Calculated properties

According to transition-state theory on optB88-vdW//r2SCAN+rVV10, the reaction [C4H10O3Si]H* + HfCl4 → [C4H10O3Si]HfCl3* + HCl at a full inhibitor layer of butyltrihydroxysilane (bound by Si(nBu)(OH)3 + OH* → SiC4H11O3* + H2O; 4.2 per nm²), less one molecule per cell, on amorphous HfO2 with 6.7 OH per nm² (1.19 nm² cell, gas at 10 Pa) (remark: not checked against measurements; an unconfirmed saddle; one patch of a glass that a learned potential made; the reference layer relaxed to a lower form; with estimated vibrations) has a log10 of the rate constant of the reaction from the adsorbed state in s⁻¹ (250 °C) of 1.7.
According to transition-state theory on ωB97M-V//r2SCAN+rVV10, the reaction O-[C3H9Si]* + GaMe3 → O-GaMe2* + [C3H9Si]Me (GaMe3 = trimethylgallium) at a full inhibitor layer of (dimethylamino)trimethylsilane (bound by SiMe3(NMe2) + H* → SiC3H9* + C2H7N; 2.8 per nm²) on a-SiO2 slab with 4.1 surface OH per nm² (cell footprint 1.45 nm², gas pressure set to 10 Pa) (remark: not checked against measurements; one patch of a glass that a learned potential made; the slab has a lower form; with estimated vibrations) has a log10 of the rate constant of the reaction from the adsorbed state in s⁻¹ (250 °C) of -11.6.
According to transition-state theory on optB88-vdW//r2SCAN+rVV10, the reaction RuO4 → RuO3* + O* at a full inhibitor layer of octylphosphonic acid (bound by OctPO3H2 → PC8H18O3* + ½ H2; 5.7 per nm²) on clean Ru(0001) (cell footprint 1.57 nm², gas pressure set to 10 Pa) (remark: not checked against measurements; from a constrained structure, not a true saddle; its electronic state is in doubt; the top may be a constrained point on the way into the layer; with estimated vibrations) has a log10 of the rate constant of the reaction from the adsorbed state in s⁻¹ (250 °C) of -17.8.
According to transition-state theory on rev-vdW-DF2//r2SCAN+rVV10, the reaction Ta(NtBu)(NMe2)3 → Ta(NtBu)(NMe2)2* + NMe2* (Ta(NtBu)(NMe2)3 = (tert-butylimido)tris(dimethylamido)tantalum) at a full inhibitor layer of butanethiol (bound by BuSH → C4H9S* + ½ H2; 6.1 per nm²), less one molecule per cell, on clean W(110) (cell footprint 1.48 nm², gas pressure set to 10 Pa) (remark: not checked against measurements; from a constrained structure, not a true saddle; the reference layer relaxed to a lower form; with estimated vibrations) has a log10 of the rate constant of the reaction from the adsorbed state in s⁻¹ (250 °C) of -51.0.